Calculated properties

1. tetragonal Mg2SnSiN4 (I-42m), at a pressure of 4.5 GPa: HSE06+BSE refractive index n at 589 nm with electron-hole interaction 2.289
2. α-NbO2 (I41/a): HLE17 theoretical Eg 0.74 eV [expt.: band gap = 0.88 eV]
3. YZrCo2 (P4/mmm): DFT-PBEsol (remark: doubtful) total magnetic moment per atom 0.23 μB per atom
4. rhombohedral PbIrF6 (R-3): SevenNet-l3i5 (machine-learned potential) (remark: doubtful: it relaxed to a cell whose proportions differ from the given one's by over 8%) elastic modulus C44 13.55 GPa, νH 0.221, longitudinal wave velocity of the polycrystalline aggregate 2.056 km/s, transverse sound velocity vt of the polycrystalline aggregate 1.230 km/s, Debye temperature from elastic constants 153.6 K
5. okayamalite (Ca2B2SiO7), [100] axis strained uniaxially by -2%: DFT-HSE06 theoretical min. direct gap 7.902 eV
6. Cd4PbS3Te2 (Cm): DFT-PBEsol theoretical min. direct gap 1.398 eV
7. tetragonal Zn4Cu3 (I4/mmm), [110] axis strained uniaxially by -1.5%: DFT-r2SCAN volume per atom 12.7 Å^3/atom
8. cubic TiTcNiAl (F-43m): MS2 average DOS within approximately ±0.2 eV of the Fermi level 0.085 states/eV per atom